First-principles data

the gas-phase reaction Mo(C6H6)(CO)3 → Mo(CO)3 + C6H6 / a collision-limit estimate on r²SCAN-D4//PBE0-D3(BJ) (remark: not checked against measurements) / log10 of the upper-bound first-order rate constant (s⁻¹) in the high-pressure limit at 200 °C: -8.2 / log10 of the upper-bound first-order rate constant (s⁻¹) in the high-pressure limit at 300 °C: -3.5 / log10 of the upper-bound first-order rate constant (s⁻¹) in the high-pressure limit at 400 °C: -0.2
gas-phase reaction Zr(NMe2)3(OMe) → Zr(NMe2)3 + OMe / a collision-limit estimate on ωB97M-V//PBE0-D3(BJ) (remark: not checked against measurements) / log10 of the upper-bound first-order rate constant (s⁻¹) in the high-pressure limit at 200 °C: -34.8 / log10 of the upper-bound first-order rate constant (s⁻¹) in the high-pressure limit at 300 °C: -25.4 / log10 of the upper-bound first-order rate constant (s⁻¹) in the high-pressure limit at 400 °C: -18.9
gas-phase reaction RuCp(SiH3)(CO)2 → Ru(SiH3)(CO)2 + Cp / a collision-limit estimate on r²SCAN-D4//PBE0-D3(BJ) (remark: not checked against measurements) / log10 of the upper-bound first-order rate constant (s⁻¹) in the high-pressure limit at 200 °C: -27.4 / log10 of the upper-bound first-order rate constant (s⁻¹) in the high-pressure limit at 300 °C: -19.0 / log10 of the upper-bound first-order rate constant (s⁻¹) in the high-pressure limit at 400 °C: -13.0
gas-phase reaction [ZnH(NEt2)]2 → 2 ZnH(NEt2) / a collision-limit estimate on ωB97M(2)//PBE0-D3(BJ) (remark: not checked against measurements) / log10 of the upper-bound first-order rate constant (s⁻¹) in the high-pressure limit at 200 °C: 4.5 / log10 of the upper-bound first-order rate constant (s⁻¹) in the high-pressure limit at 300 °C: 7.0 / log10 of the upper-bound first-order rate constant (s⁻¹) in the high-pressure limit at 400 °C: 8.7
gas-phase reaction Ir(iPr-amd)(chd) → Ir(iPr-amd) + chd, chd: 1,3-cyclohexadiene, iPr-amd: N,N'-diisopropylacetamidinato / a collision-limit estimate on CCSD(T)//PBE0-D3(BJ) (remark: not checked against measurements) / log10 of the upper-bound first-order rate constant (s⁻¹) in the high-pressure limit at 200 °C: -25.8 / log10 of the upper-bound first-order rate constant (s⁻¹) in the high-pressure limit at 300 °C: -17.7 / log10 of the upper-bound first-order rate constant (s⁻¹) in the high-pressure limit at 400 °C: -12.0
the gas-phase reaction Ga(iPr)3 → Ga(iPr)2 + iPr / a collision-limit estimate on r²SCAN-D4//PBE0-D3(BJ) (remark: not checked against measurements) / log10 of the upper-bound first-order rate constant (s⁻¹) in the high-pressure limit at 200 °C: -5.8 / log10 of the upper-bound first-order rate constant (s⁻¹) in the high-pressure limit at 300 °C: -1.1 / log10 of the upper-bound first-order rate constant (s⁻¹) in the high-pressure limit at 400 °C: 2.1
gas-phase reaction Ba(nacnac)2 → Ba(nacnac) + nacnac, nacnac: N,N'-dimethyl-2,4-pentanediiminato / a collision-limit estimate on r²SCAN-D4//PBE0-D3(BJ) (remark: not checked against measurements) / log10 of the upper-bound first-order rate constant (s⁻¹) in the high-pressure limit at 200 °C: -18.4 / log10 of the upper-bound first-order rate constant (s⁻¹) in the high-pressure limit at 300 °C: -11.6 / log10 of the upper-bound first-order rate constant (s⁻¹) in the high-pressure limit at 400 °C: -6.8
gas-phase reaction Mg(iPr-fmd)2 → Mg(iPr-fmd) + iPr-fmd, iPr-fmd: N,N'-diisopropylformamidinato / a collision-limit estimate on ωB97M-V//PBE0-D3(BJ) (remark: not checked against measurements) / log10 of the upper-bound first-order rate constant (s⁻¹) in the high-pressure limit at 200 °C: -28.8 / log10 of the upper-bound first-order rate constant (s⁻¹) in the high-pressure limit at 300 °C: -20.0 / log10 of the upper-bound first-order rate constant (s⁻¹) in the high-pressure limit at 400 °C: -13.8
gas-phase reaction Ge(NMe2) → Ge + NMe2 / a collision-limit estimate on r²SCAN-D4//PBE0-D3(BJ) (remark: not checked against measurements) / log10 of the upper-bound first-order rate constant (s⁻¹) in the high-pressure limit at 200 °C: -16.5 / log10 of the upper-bound first-order rate constant (s⁻¹) in the high-pressure limit at 300 °C: -10.7 / log10 of the upper-bound first-order rate constant (s⁻¹) in the high-pressure limit at 400 °C: -6.6
the gas-phase reaction Co(acac)(CO)2 → Co(acac)(CO) + CO, acac: acetylacetonato / a collision-limit estimate on PBE0-D3(BJ) (remark: not checked against measurements; a ground state's spin is unsure) / log10 of the upper-bound first-order rate constant (s⁻¹) in the high-pressure limit at 200 °C: 7.3 / log10 of the upper-bound first-order rate constant (s⁻¹) in the high-pressure limit at 300 °C: 9.1 / log10 of the upper-bound first-order rate constant (s⁻¹) in the high-pressure limit at 400 °C: 10.3
gas-phase reaction SnMe3Ph → SnMe3 + Ph / a collision-limit estimate on r²SCAN-D4//PBE0-D3(BJ) (remark: not checked against measurements) / log10 of the upper-bound first-order rate constant (s⁻¹) in the high-pressure limit at 200 °C: -14.4 / log10 of the upper-bound first-order rate constant (s⁻¹) in the high-pressure limit at 300 °C: -8.6 / log10 of the upper-bound first-order rate constant (s⁻¹) in the high-pressure limit at 400 °C: -4.5
gas-phase reaction SiH2Me2 → SiH2Me + Me / a collision-limit estimate on ωB97M-V//PBE0-D3(BJ) (remark: not checked against measurements) / log10 of the upper-bound first-order rate constant (s⁻¹) in the high-pressure limit at 200 °C: -23.6 / log10 of the upper-bound first-order rate constant (s⁻¹) in the high-pressure limit at 300 °C: -16.2 / log10 of the upper-bound first-order rate constant (s⁻¹) in the high-pressure limit at 400 °C: -11.1
gas-phase reaction Hf(SiMe3)Cl3 → HfCl3 + SiMe3 / a collision-limit estimate on PBE0-D3(BJ) (remark: not checked against measurements) / log10 of the upper-bound first-order rate constant (s⁻¹) in the high-pressure limit at 200 °C: -8.5 / log10 of the upper-bound first-order rate constant (s⁻¹) in the high-pressure limit at 300 °C: -3.7 / log10 of the upper-bound first-order rate constant (s⁻¹) in the high-pressure limit at 400 °C: -0.3
gas-phase reaction W(PF3)5 → W(PF3)4 + PF3 / a collision-limit estimate on PBE0-D3(BJ) (remark: not checked against measurements) / log10 of the upper-bound first-order rate constant (s⁻¹) in the high-pressure limit at 200 °C: -3.9 / log10 of the upper-bound first-order rate constant (s⁻¹) in the high-pressure limit at 300 °C: -0.1 / log10 of the upper-bound first-order rate constant (s⁻¹) in the high-pressure limit at 400 °C: 2.6
gas-phase reaction Zn(acac)2(NHMe2) → Zn(acac)2 + HNMe2, acac: acetylacetonato / a collision-limit estimate on ωB97M(2)//PBE0-D3(BJ) (remark: not checked against measurements; at the collision or kT/h limit) / log10 of the upper-bound first-order rate constant (s⁻¹) in the high-pressure limit at 400 °C: 13.1
gas-phase reaction SiH2(PMe3) → SiH2 + PMe3 / a collision-limit estimate on r²SCAN-D4//PBE0-D3(BJ) (remark: not checked against measurements) / log10 of the upper-bound first-order rate constant (s⁻¹) in the high-pressure limit at 200 °C: -3.6 / log10 of the upper-bound first-order rate constant (s⁻¹) in the high-pressure limit at 300 °C: 0.0 / log10 of the upper-bound first-order rate constant (s⁻¹) in the high-pressure limit at 400 °C: 2.5